First-principles data

formula & symmetry & theory & Fermi-level density of states [per eV per atom] \\
\hline
Ti$_{4}$GeSb$_{7}$ & Pm, #6 & r²SCAN & 0.36 \\
Ti$_{4}$ZnAl$_{4}$ & I4/mmm, #139 & r²SCAN & 0.71 \\
Sr$_{11}$Ca & P4/mmm, #123 & r²SCAN & 0.66 \\
TaMn$_{4}$Zn & F$\bar{4}$3m, #216 & r²SCAN & 0.53 \\
La$_{4}$P$_{2}$Te & R$\bar{3}$m, #166 & r2SCAN+rVV10 & 0.46 \\
Ba$_{8}$PdAs$_{2}$ & C2/m, #12 & r²SCAN & 0.71 \\
La$_{2}$PbSb & Cmcm, #63 & r2SCAN+rVV10 & 0.52 \\
Ti$_{5}$MoZn$_{2}$ & I4/mmm, #139 & r²SCAN & 0.88 \\
TaFePt$_{2}$ & P4/mmm, #123 & r²SCAN & 0.61 \\
La$_{2}$Sc$_{2}$CBi$_{2}$ & I4/mmm, #139 & r2SCAN+rVV10 & 0.62 \\
Sc$_{8}$Ru$_{2}$Pd & Imm2, #44 & r²SCAN & 1.09 \\
Ca$_{3}$MgAu$_{4}$ & P4/mmm, #123 & r²SCAN & 0.56 \\
ZrSnS2 & P63/mmc & r²SCAN & 0.34 \\
HoCu2Si2 & I4/mmm, No. 139 & r²SCAN & 0.22 \\
BaPt2O6 & P-31m & r²SCAN & 0.077 \\
Y4TeS3 & P63/mmc & r²SCAN & 0.33 \\
La4SnPTe2 & P2/m & r2SCAN+rVV10 & 0.33 \\
YSn$_{3}$ & I4/mmm, #139 & r²SCAN & 0.57 \\
TiPtAl & P6$_{3}$/mmc, #194 & r²SCAN & 0.48 \\
MgTiIr$_{2}$ & P4/mmm, #123 & r²SCAN & 0.15 \\
YCu$_{2}$Al & Fm$\bar{3}$m, #225 & r²SCAN & 0.34 \\
CuAu$_{4}$Al$_{3}$ & I4/mmm, #139 & r²SCAN & 0.22 \\
La$_{6}$Fe & Pnma, #62 & r²SCAN & 0.95 \\
Ti$_{5}$MoAl$_{2}$ & I4/mmm, #139 & r²SCAN & 0.47 \\